indium dangling bond with two P neighbours and one O neighbour plus an added H atom, near a HfO₂/InP(001) (In-terminated) interface, 1.0 Å from interface 2 on the InP side, bottom cation-terminated InP(001) surface in contact with HfO₂
functional: hybrid DFT (HSE06)
remark: one site in one model; shallow levels aren't counted; a lower structure may be missing; a form with H as a separate proton is probably lower
sole stable charge state within the InP band gap: 0.00 e